DFT results

Ni8SbP2 (C2/m)
functional: PET-OMat-S (machine-learned potential)
lowest Γ-point phonon frequency excluding acoustic modes (imaginary reported as negative): -33.35 1/cm

MnNF (Pmn2_1), under 8 GPa pressure
functional: r2SCAN meta-GGA
V/N: 9.5 A^3/atom

Hf4WCN4 (I4mm)
functional: LAK
remark: doubtful: it includes the strain energy of another functional's geometry
E_form: -1.27 eV per atom

Pb4CdSe2Te3 (I4mm)
functional: GFN1-xTB (tight binding)
remark: without LO-TO splitting
highest Γ-point phonon frequency: 163 1/cm

Ta5W4Ru (P4/mmm)
functional: LDA (VWN)
computed energy gap: 0.00 eV

ordered In0.4Al0.6As0.6P0.4 (Imm2)
functional: r2SCAN meta-GGA
density: 4.145 g/cc
mean distance to the closest neighbouring atom: 2.470 angstrom
lattice parameter a: 4.070 angstrom
unit-cell parameter b: 4.070 angstrom
lattice constant c: 28.88 angstrom
⟨d⟩ from the P site to its 4 NNs: 2.477 angstrom

Mo2S2SeTe, sheet
functional: DFT-LDA
remark: doubtful
m_h* (harmonic average over directions): 0.726 m₀

Zr2WMoS8 (Pmm2)
functional: r2SCAN-L
DOS within ~0.4 eV of E_F: 0.546 states/eV per atom

Al5B2P2As5 (R3m), ε_biax = +3% in the (0001) plane, all other strains zero
functional: DFT (PBEsol)
energy relative to the unstrained structure: 19.69 meV atom⁻¹
average in-plane normal stress (+ tensile, − compressive): 5.114 GPa

Tl2NbO3F (I4mm), -1% uniaxial strain parallel to [100]
functional: PET-OMat-S (machine-learned potential)
energy relative to the unstrained structure: 0.731 meV atom⁻¹
σ_uniaxial (tensile > 0): -1.301 GPa

CrNi5 (P4/mmm)
functional: PBEsol+DMFT
largest long-lived d-shell local moment in the paramagnetic state: 0.406 Bohr magnetons
largest instantaneous d-electron local moment: 2.082 Bohr magnetons
effective mass enhancement: 1.921

Zr4ZnCdO (P-1)
functional: SOGGA
DOS within ~0.4 eV of E_F: 0.814 states/eV per atom

Y2Ge2O7 (P43212)
functional: r2SCAN+D3(BJ)-ATM
lowest Γ-point phonon frequency excluding acoustic modes (imaginary reported as negative): 64.73 1/cm
mean clamped-ion dielectric constant: 3.489
directionally averaged long-wavelength refractive index: 1.868
Δn (n_e − n_o): -0.013
expt.: refractive index = 1.84

Ca2GeP2 (Cmc2_1)
functional: DFT (PBEsol)
V/N: 21.8 A^3/atom

RhNi3Al4 (P4/mmm)
functional: AM05
DOS within ~0.2 eV of E_F: 0.513 states/eV per atom

Ge2Si9C5 (R3m)
functional: PET-OMAD-S (machine-learned potential)
V/N: 14.3 A^3/atom